Formula  Symmetry  System  Functional  Remark  Result  lab value
Cu1 Mn2 Ni1  I4/mmm  -  r²SCAN  -  average volume per atom 12.3 Å^3/atom  -
C2 Cs9 I7 N2  C2/m  -  SCAN  -  magnetic moment 0.00 μB/atom  -
Mn7 Pd9  I4/mmm  -  r²SCAN  -  formation energy from the elements -0.52 eV/atom  -
Ga2 O6 Ru1  P321  -  r²SCAN  -  formation energy from the elements -1.48 eV/atom  -
B1 Co1 Fe1  Fmmm  -  GGA-PBEsol  -  incompressibility 282 GPa  -
Ni3 O8 P2  R-3m  species: O2, start: crystal  r2SCANh  the crystal is unstable  energy cost of O2 loss 5.74 eV per molecule  -
Ge1 O7 V2  Pa-3  -  r2SCAN+rVV10  -  average volume per atom 14.4 Å^3/atom  -
scheelite-type PbMoO4  -  -  r²SCAN  -  magnetic moment 0.00 μB/atom  -
Al5 In1 Mn3  P4/nmm  -  r²SCAN  -  density 4.90 g/cm3; formation energy with respect to competing phases 81 meV per atom; cohesive energy 3.51 eV/atom; electronic density of states at the Fermi level N(E_F) 0.40 per eV per atom  -
PdIn  Pm-3m  -  the RPA on formation and cohesion (on r2SCAN's orbitals)  -  cohesive energy E_coh from ACFDT-RPA 3.61 eV/atom  -
K3 Mo4 Na2 Nb4 O24 Sr3  P-43m  -  r²SCAN  -  formation energy from the elements -2.65 eV/atom  -
YFe2Al2C  P4/mmm  -  GGA-PBEsol  -  density 5.52 g/cm3; formation energy with respect to competing phases 38 meV per atom; electronic density of states at the Fermi level N(E_F) 0.49 per eV per atom  -
Cr1 Cu4 Se5  P-3m1  -  r2SCAN+rVV10  -  average volume per atom 19.5 Å^3/atom  -
Al2 As4 W1  P1  -  r2SCAN+rVV10  -  average volume per atom 20.8 Å^3/atom  -
Ba2Sb2O5  Pnma  -  r²SCAN  -  density 5.28 g/cm3; formation energy with respect to competing phases -38 meV per atom; cohesive energy 4.87 eV/atom  -
Cu1 Ga1 S3 Zn1  C222_1  -  HSE  -  calculated minimum direct energy gap 2.38 eV; calculated E_gap with SO coupling 2.38 eV  -
O2 Ru1  P4_2/mnm  -  r2SCAN+rVV10  -  maximum local magnetic moment 0.73 Bohr magnetons; magnetization 0.00 T; abs((N_↑ − N_↓)/(N_↑ + N_↓)) at E_F 0.00 %; FM stabilisation energy against the most favourable competing order -26.2 meV per magnetic atom  -
Rh2 Sb3 Y3  R3m  -  r²SCAN  -  magnetic moment 0.00 μB/atom  -
Mg1 Ru2 Se5  Pmn2_1  -  r2SCAN+rVV10  -  calculated band gap E_g 0.77 eV  -
Cr1 Li1 O6 Tc2  R3  -  r2SCAN+U  -  density 5.65 g/cm3; formation energy with respect to competing phases 41 meV per atom  -
Bi1 K1 O6 Re1 Ti1  R3m  -  HSE  -  calculated minimum direct energy gap 2.11 eV; density 7.53 g/cm3; formation energy with respect to competing phases 164 meV per atom  -
Co1 Cu1 Mg1 O3  P2_1/c  -  r2SCAN+U  -  formation energy from the elements -1.66 eV/atom  -
LaAlO3  P-1  -  r2SCANh  -  formation energy from the elements -3.45 eV/atom  La2Al2O6 (R-3c): formation enthalpy = -3588 kJ/mol (298 K)
alpha-Cu3V2O8  P-1  -  r2SCAN+U  -  m_net per magnetic atom (spins free to rotate) 0.00 Bohr magnetons  -